Relaxed structures from a DFT study of Be on Si's site at the 90° Shockley partial in Si (Fd-3m)

They can include metastable forms and reference structures, such as a clean host or a free molecule. Learned potentials proposed many of the starting structures, and made any amorphous part.

The defect in the dipole's cell (BeSi575, charge -2), relaxed in r2SCAN:
576
Lattice="18.8602 -18.9094 0.0129 21.0645 18.9094 -0.0214 0 0 15.3992" pbc="T T T"
Si 19.639 -16.151 0.019
Si 21.827 -15.348 0.02
Si 15.069 -13.004 0.014
Si 21.739 -12.99 0.014
Si 17.289 -12.206 0.017
Si 23.923 -12.158 0.012
Si 10.548 -9.875 0.015
Si 17.263 -9.84 0.013
Si 23.902 -9.816 0.008
Si 19.488 -9.053 0.011
Si 19.523 -6.692 0.011
Si 8.259 -5.887 0.01
Si 15.07 -5.898 0.005
Si 21.751 -5.9 0.007
Si 28.345 -5.913 0.018
Si 28.39 -3.568 0.013
Si 15.171 -3.531 0.004
Si 21.863 -3.54 0.008
Si 3.677 -2.758 0.02
Si 17.445 -2.757 0.004
Si 17.742 -0.407 0.012
Si 1.08 0.395 0.03
Si 20.264 2.746 0.005
Si 34.007 2.692 0.008
Si 7.34 2.792 0.002
Si 13.744 2.896 0.016
Si 29.333 3.417 0.03
Si 22.516 3.538 0.003
Si 36.214 3.54 0.006
Si 15.955 3.606 0.006
Si 29.357 5.814 0.017
Si 16.015 5.942 0.008
Si 22.62 5.898 0.003
Si 31.606 6.631 -0.006
Si 18.227 6.711 0.002
Si 24.866 6.672 0.004
Si 24.893 9.04 0.003
Si 11.643 9.069 -0.012
Si 18.246 9.058 0.003
Si 13.849 9.833 0.024
Si 20.455 9.849 -0.002
Si 27.129 9.823 0.012
Si 13.82 12.166 0.049
Si 20.418 12.205 -0.005
Si 27.102 12.2 0.001
Si 16.015 12.949 -0.013
Si 22.628 12.994 -0.005
Si 22.533 15.353 -0.007
Si 18.096 16.134 -0.01
Si 30.609 -2.841 0.137
Si 3.346 -0.398 0.081
Si 7.63 0.428 0.072
Si 13.349 0.613 0.262
Si 31.139 -0.587 0.629
Si 11.136 0.617 1.255
Si 33.331 -0.599 1.661
Si 11.721 -3.426 1.806
Si 10.579 2.869 1.76
Si 16.322 -16.149 1.941
Si 18.522 -15.347 1.945
Si 18.423 -12.99 1.939
Si 25.026 -12.957 1.923
Si 13.893 -12.261 1.937
Si 20.63 -12.198 1.938
Si 13.892 -9.868 1.929
Si 20.6 -9.841 1.933
Si 27.189 -9.814 1.906
Si 16.132 -9.065 1.939
Si 29.406 -9.086 1.925
Si 9.431 -9.047 1.941
Si 22.808 -9.039 1.934
Si 29.401 -6.766 1.928
Si 16.168 -6.688 1.941
Si 22.84 -6.688 1.931
Si 9.435 -6.642 1.93
Si 18.415 -5.908 1.937
Si 25.055 -5.903 1.923
Si 11.687 -5.826 1.869
Si 25.148 -3.55 1.924
Si 4.832 -3.536 1.949
Si 18.523 -3.544 1.94
Si 33.746 -2.89 1.927
Si 20.775 -2.752 1.929
Si 27.367 -2.78 1.949
Si 14.059 -2.702 1.908
Si 21.046 -0.399 1.916
Si 27.604 -0.419 1.87
Si 23.317 0.386 1.865
Si 37.712 0.4 1.917
Si 23.623 2.736 1.919
Si 4.076 2.761 1.935
Si 16.969 2.755 1.935
Si 32.727 3.374 1.925
Si 19.196 3.545 1.932
Si 25.919 3.483 1.911
Si 6.227 3.609 1.906
Si 12.712 3.733 1.921
Si 32.718 5.79 1.918
Si 19.298 5.901 1.928
Si 25.989 5.86 1.921
Si 12.735 6.04 1.93
Si 14.95 6.741 1.934
Si 21.523 6.695 1.927
Si 8.343 6.773 1.862
Si 28.266 9.023 1.937
Si 14.952 9.069 1.943
Si 21.554 9.056 1.926
Si 23.781 9.843 1.925
Si 17.152 9.851 1.928
Si 17.112 12.194 1.924
Si 23.753 12.209 1.923
Si 19.306 12.989 1.922
Si 25.977 13.007 1.925
Si 19.207 15.34 1.914
Si 21.393 16.142 1.917
Si 21.082 18.502 1.929
Si 31.595 -6.003 2.016
Si 7.057 -2.707 1.957
Si 14.53 -0.373 2.009
Si 4.479 0.413 2.002
Si 16.749 0.4 1.96
Si 30.376 2.635 2.021
Si 28.252 6.623 1.955
Si 31.57 -3.678 2.074
Si 6.792 -0.34 2.107
Si 29.811 0.325 2.311
Si 11.234 -0.342 3.463
Si 34.255 0.33 3.673
Si 9.469 3.686 3.695
Si 26.092 -9.063 3.839
Si 12.775 -9.036 3.847
Si 26.097 -6.735 3.849
Si 12.793 -6.635 3.825
Si 24.083 -2.758 3.847
Si 10.659 -2.649 3.754
Si 24.298 -0.402 3.825
Si 36.567 -0.416 3.787
Si 1.105 0.403 3.849
Si 26.52 0.363 3.776
Si 33.983 2.697 3.826
Si 13.685 2.784 3.827
Si 22.526 3.537 3.845
Si 36.206 3.526 3.836
Si 22.629 5.901 3.847
Si 9.451 6.012 3.764
Si 24.878 6.679 3.843
Si 18.236 9.04 3.849
Si 24.909 9.056 3.845
Si 20.41 12.194 3.848
Si 27.144 12.25 3.846
Si 22.619 12.984 3.847
Si 22.517 15.341 3.841
Si 18.105 16.145 3.839
Si 19.647 -16.147 3.87
Si 21.832 -15.342 3.871
Si 15.063 -13.016 3.858
Si 21.736 -12.991 3.863
Si 17.286 -12.217 3.862
Si 23.927 -12.191 3.858
Si 10.546 -9.878 3.862
Si 17.263 -9.851 3.859
Si 23.893 -9.848 3.855
Si 19.488 -9.061 3.858
Si 19.525 -6.7 3.857
Si 28.312 -6.032 3.853
Si 15.055 -5.872 3.864
Si 21.749 -5.903 3.856
Si 8.322 -5.806 3.864
Si 28.33 -3.724 3.861
Si 34.812 -3.607 3.878
Si 15.13 -3.494 3.87
Si 21.855 -3.547 3.852
Si 8.31 -3.391 3.854
Si 3.653 -2.768 3.865
Si 17.424 -2.744 3.867
Si 3.336 -0.406 3.873
Si 17.723 -0.393 3.922
Si 13.431 0.426 3.901
Si 19.994 0.395 3.874
Si 20.274 2.747 3.855
Si 26.985 2.694 3.876
Si 7.296 2.894 3.857
Si 15.903 3.553 3.856
Si 29.354 5.813 3.913
Si 15.993 5.905 3.857
Si 31.607 6.626 3.852
Si 18.209 6.689 3.851
Si 11.643 6.778 3.851
Si 11.638 9.099 3.858
Si 13.857 9.821 3.876
Si 20.445 9.838 3.851
Si 27.149 9.858 3.852
Si 13.838 12.144 3.907
Si 16.017 12.96 3.861
Si 30.468 -2.869 4.019
Si 29.326 3.413 3.973
Si 7.703 0.603 4.125
Si 29.905 -0.617 4.524
Si 9.907 0.608 5.124
Si 27.695 -0.61 5.532
Si 10.445 2.853 5.628
Si 11.711 -3.436 5.739
Si 33.412 -0.427 5.709
Si 37.696 0.393 5.708
Si 8.357 6.753 5.715
Si 21.102 18.51 5.745
Si 16.297 -16.157 5.788
Si 18.505 -15.359 5.793
Si 18.412 -13 5.791
Si 25.024 -12.942 5.797
Si 13.937 -12.213 5.784
Si 20.621 -12.208 5.789
Si 20.589 -9.852 5.787
Si 13.914 -9.836 5.771
Si 27.196 -9.823 5.76
Si 9.429 -9.052 5.789
Si 16.15 -9.05 5.782
Si 22.797 -9.057 5.78
Si 29.401 -9.057 5.794
Si 16.182 -6.683 5.778
Si 22.822 -6.71 5.782
Si 29.397 -6.734 5.804
Si 9.433 -6.65 5.786
Si 31.602 -5.994 5.841
Si 18.427 -5.906 5.781
Si 25.032 -5.938 5.777
Si 11.681 -5.834 5.763
Si 4.817 -3.553 5.781
Si 25.096 -3.602 5.78
Si 18.537 -3.547 5.78
Si 27.308 -2.895 5.774
Si 20.788 -2.751 5.78
Si 33.7 -2.792 5.783
Si 7.026 -2.71 5.771
Si 14.019 -2.696 5.818
Si 21.068 -0.401 5.79
Si 4.318 0.407 5.825
Si 16.589 0.406 5.846
Si 23.308 0.399 5.776
Si 16.955 2.749 5.784
Si 23.604 2.75 5.78
Si 4.079 2.772 5.784
Si 19.191 3.538 5.777
Si 25.88 3.519 5.785
Si 32.855 3.497 5.786
Si 6.236 3.632 5.801
Si 12.659 3.587 5.754
Si 12.703 5.932 5.762
Si 19.295 5.898 5.776
Si 25.973 5.887 5.779
Si 32.781 5.872 5.774
Si 14.916 6.696 5.783
Si 21.524 6.686 5.774
Si 28.229 6.663 5.806
Si 14.936 9.036 5.797
Si 21.554 9.047 5.774
Si 28.256 9.047 5.784
Si 17.144 9.819 5.776
Si 23.781 9.831 5.773
Si 17.117 12.161 5.773
Si 23.749 12.197 5.769
Si 19.303 12.988 5.771
Si 25.97 12.991 5.771
Si 19.211 15.346 5.767
Si 21.4 16.146 5.768
Si 31.571 -3.67 5.901
Si 6.527 -0.374 5.885
Si 14.266 -0.334 5.947
Si 30.63 2.67 5.886
Si 31.226 0.359 6.177
Si 9.814 -0.373 7.31
Si 10.408 -2.682 7.597
Si 24.464 -0.407 7.643
Si 26.791 0.319 7.566
Si 34.507 0.365 7.606
Si 9.465 3.679 7.588
Si 9.442 6.002 7.642
Si 19.638 -16.15 7.72
Si 21.827 -15.348 7.72
Si 15.069 -13.001 7.716
Si 21.739 -12.99 7.715
Si 17.29 -12.205 7.717
Si 23.923 -12.159 7.713
Si 10.548 -9.872 7.716
Si 17.263 -9.839 7.713
Si 23.902 -9.816 7.709
Si 12.784 -9.056 7.698
Si 19.488 -9.052 7.712
Si 26.108 -9.031 7.686
Si 12.815 -6.67 7.675
Si 19.524 -6.691 7.712
Si 26.132 -6.691 7.703
Si 8.258 -5.886 7.71
Si 15.071 -5.898 7.705
Si 21.752 -5.899 7.709
Si 28.344 -5.92 7.726
Si 28.392 -3.574 7.742
Si 34.798 -3.628 7.689
Si 8.184 -3.512 7.699
Si 15.171 -3.531 7.704
Si 21.862 -3.54 7.71
Si 3.677 -2.758 7.721
Si 17.445 -2.757 7.705
Si 24.098 -2.75 7.707
Si 17.741 -0.407 7.713
Si 36.719 -0.409 7.665
Si 1.078 0.395 7.733
Si 19.981 0.396 7.696
Si 20.262 2.746 7.705
Si 27.032 2.684 7.669
Si 34.009 2.701 7.719
Si 7.34 2.792 7.702
Si 13.744 2.896 7.716
Si 29.34 3.429 7.75
Si 22.514 3.538 7.707
Si 36.218 3.542 7.705
Si 15.954 3.606 7.706
Si 29.359 5.822 7.714
Si 16.015 5.942 7.709
Si 22.619 5.898 7.703
Si 31.607 6.636 7.699
Si 11.646 6.746 7.683
Si 18.226 6.711 7.702
Si 24.865 6.671 7.708
Si 24.893 9.04 7.703
Si 11.642 9.069 7.692
Si 18.246 9.058 7.705
Si 13.85 9.829 7.721
Si 20.455 9.849 7.699
Si 27.129 9.824 7.714
Si 20.418 12.205 7.697
Si 27.102 12.2 7.701
Si 16.016 12.946 7.687
Si 22.628 12.994 7.696
Si 22.533 15.353 7.694
Si 18.097 16.135 7.69
Si 3.345 -0.399 7.783
Si 7.63 0.428 7.773
Si 13.823 12.16 7.756
Si 30.608 -2.845 7.869
Si 13.349 0.613 7.963
Si 31.101 -0.585 8.373
Si 11.135 0.617 8.955
Si 33.316 -0.607 9.359
Si 11.72 -3.426 9.506
Si 10.578 2.869 9.46
Si 16.318 -16.149 9.644
Si 18.519 -15.348 9.645
Si 18.422 -12.99 9.64
Si 25.025 -12.957 9.623
Si 13.892 -12.259 9.639
Si 20.629 -12.198 9.638
Si 13.893 -9.867 9.63
Si 20.6 -9.841 9.634
Si 27.188 -9.814 9.608
Si 16.132 -9.064 9.64
Si 29.404 -9.083 9.627
Si 9.431 -9.047 9.643
Si 22.808 -9.038 9.635
Si 29.4 -6.764 9.64
Si 16.169 -6.687 9.641
Si 22.843 -6.687 9.633
Si 9.435 -6.642 9.63
Si 18.416 -5.907 9.638
Si 25.056 -5.898 9.629
Si 11.687 -5.826 9.569
Si 4.832 -3.537 9.649
Si 18.525 -3.543 9.641
Si 25.162 -3.546 9.633
Si 33.724 -2.899 9.628
Si 20.777 -2.752 9.632
Si 14.058 -2.702 9.608
Si 21.056 -0.4 9.613
Si 27.669 -0.411 9.606
Si 23.331 0.384 9.57
Si 37.697 0.398 9.622
Si 23.629 2.734 9.618
Si 4.075 2.76 9.635
Si 16.968 2.755 9.636
Si 32.712 3.377 9.63
Si 19.196 3.545 9.633
Si 25.924 3.476 9.622
Si 6.226 3.609 9.606
Si 12.712 3.733 9.621
Si 32.719 5.79 9.62
Si 19.298 5.901 9.628
Si 25.992 5.855 9.62
Si 12.734 6.041 9.63
Si 14.95 6.743 9.634
Si 21.523 6.694 9.627
Si 8.342 6.773 9.562
Si 28.267 9.019 9.636
Si 14.951 9.071 9.645
Si 21.555 9.055 9.626
Si 23.781 9.843 9.626
Si 17.151 9.852 9.629
Si 17.11 12.196 9.628
Si 23.753 12.208 9.624
Si 19.304 12.991 9.623
Si 25.978 13.006 9.626
Si 19.204 15.342 9.617
Si 21.391 16.142 9.617
Si 21.072 18.502 9.629
Si 31.593 -5.997 9.713
Si 27.377 -2.766 9.675
Si 7.056 -2.707 9.657
Si 14.53 -0.373 9.709
Si 4.478 0.413 9.702
Si 16.749 0.4 9.661
Si 30.378 2.602 9.715
Si 28.254 6.619 9.659
Si 31.546 -3.679 9.826
Si 6.791 -0.34 9.807
Si 29.873 0.291 10.142
Si 11.234 -0.342 11.163
Si 34.222 0.322 11.388
Si 9.468 3.687 11.395
Si 26.091 -9.059 11.539
Si 12.774 -9.037 11.547
Si 12.793 -6.636 11.525
Si 10.659 -2.649 11.454
Si 24.329 -0.399 11.525
Si 36.541 -0.416 11.491
Si 26.559 0.338 11.518
Si 1.099 0.402 11.548
Si 33.972 2.692 11.527
Si 13.686 2.784 11.527
Si 22.53 3.534 11.544
Si 36.196 3.523 11.537
Si 22.631 5.899 11.546
Si 9.45 6.012 11.464
Si 24.88 6.676 11.542
Si 18.235 9.04 11.549
Si 24.911 9.053 11.545
Si 20.409 12.195 11.548
Si 27.145 12.247 11.546
Si 22.617 12.984 11.546
Si 22.515 15.341 11.541
Si 18.096 16.147 11.539
Si 19.644 -16.148 11.57
Si 21.83 -15.343 11.571
Si 15.06 -13.018 11.559
Si 21.734 -12.992 11.563
Si 17.283 -12.218 11.562
Si 23.926 -12.191 11.558
Si 10.546 -9.882 11.562
Si 17.263 -9.852 11.559
Si 23.894 -9.848 11.556
Si 19.488 -9.061 11.558
Si 19.526 -6.7 11.557
Si 26.104 -6.732 11.551
Si 28.309 -6.001 11.556
Si 15.055 -5.872 11.564
Si 21.75 -5.901 11.556
Si 8.322 -5.807 11.564
Si 28.383 -3.692 11.575
Si 34.801 -3.6 11.582
Si 15.13 -3.494 11.569
Si 21.863 -3.546 11.553
Si 8.31 -3.391 11.554
Si 3.652 -2.768 11.565
Si 24.09 -2.753 11.553
Si 17.424 -2.744 11.566
Si 3.332 -0.407 11.571
Si 17.727 -0.394 11.62
Si 13.431 0.426 11.6
Si 20 0.394 11.571
Si 20.277 2.746 11.554
Si 26.999 2.673 11.574
Si 7.295 2.894 11.557
Si 15.903 3.555 11.556
Si 29.356 5.794 11.61
Si 15.993 5.907 11.558
Si 31.603 6.623 11.553
Si 18.209 6.689 11.551
Si 11.642 6.78 11.551
Si 11.637 9.1 11.558
Si 13.855 9.826 11.576
Si 20.444 9.838 11.551
Si 27.151 9.854 11.553
Si 13.832 12.148 11.607
Si 16.011 12.966 11.561
Si 30.473 -2.716 11.705
Si 29.337 3.394 11.674
Si 7.703 0.603 11.824
Be 29.922 -0.601 12.227
Si 9.908 0.609 12.824
Si 27.835 -0.569 13.249
Si 10.446 2.853 13.327
Si 11.711 -3.436 13.439
Si 33.354 -0.419 13.426
Si 37.687 0.39 13.406
Si 8.357 6.754 13.414
Si 21.095 18.51 13.444
Si 16.292 -16.159 13.487
Si 18.501 -15.361 13.493
Si 18.411 -13.001 13.49
Si 25.024 -12.942 13.496
Si 13.934 -12.214 13.484
Si 20.62 -12.209 13.489
Si 20.59 -9.853 13.486
Si 13.915 -9.837 13.47
Si 27.196 -9.822 13.458
Si 9.429 -9.054 13.488
Si 16.149 -9.05 13.481
Si 22.796 -9.056 13.479
Si 29.4 -9.052 13.493
Si 9.434 -6.652 13.485
Si 16.183 -6.683 13.478
Si 22.826 -6.709 13.481
Si 29.398 -6.73 13.495
Si 31.599 -5.976 13.539
Si 18.427 -5.906 13.48
Si 25.033 -5.93 13.473
Si 11.681 -5.835 13.463
Si 31.549 -3.655 13.545
Si 4.817 -3.554 13.48
Si 25.124 -3.595 13.477
Si 18.538 -3.547 13.479
Si 20.788 -2.751 13.478
Si 27.319 -2.834 13.459
Si 33.682 -2.781 13.483
Si 7.026 -2.71 13.471
Si 14.019 -2.696 13.518
Si 21.073 -0.401 13.488
Si 4.317 0.407 13.522
Si 16.592 0.406 13.544
Si 23.313 0.396 13.468
Si 16.956 2.749 13.483
Si 23.61 2.747 13.478
Si 4.079 2.772 13.483
Si 19.192 3.538 13.475
Si 25.887 3.514 13.475
Si 32.839 3.486 13.485
Si 6.235 3.632 13.501
Si 12.659 3.587 13.454
Si 12.703 5.933 13.461
Si 19.296 5.897 13.475
Si 25.976 5.881 13.478
Si 32.781 5.862 13.47
Si 14.916 6.699 13.483
Si 21.526 6.685 13.472
Si 28.232 6.653 13.502
Si 14.934 9.039 13.497
Si 21.554 9.046 13.472
Si 28.258 9.04 13.485
Si 17.142 9.821 13.475
Si 23.781 9.83 13.471
Si 17.113 12.163 13.47
Si 23.748 12.196 13.468
Si 19.3 12.989 13.47
Si 25.97 12.99 13.47
Si 19.208 15.347 13.465
Si 21.398 16.146 13.467
Si 6.526 -0.375 13.583
Si 14.268 -0.334 13.646
Si 30.634 2.629 13.587
Si 31.126 0.302 13.82
Si 9.814 -0.373 15.009
Si 26.773 0.308 15.206
Si 10.408 -2.683 15.296
Si 24.457 -0.405 15.345
Si 34.509 0.361 15.291
Si 9.465 3.679 15.287
Si 9.442 6.002 15.34
Si 12.783 -9.058 15.396
Si 26.108 -9.03 15.384
Si 12.814 -6.671 15.374
Si 26.134 -6.689 15.396
Si 34.796 -3.625 15.376
Si 8.185 -3.513 15.398
Si 24.097 -2.75 15.392
Si 36.72 -0.41 15.369
Si 19.982 0.395 15.392
Si 27.023 2.672 15.367
Si 11.646 6.747 15.381
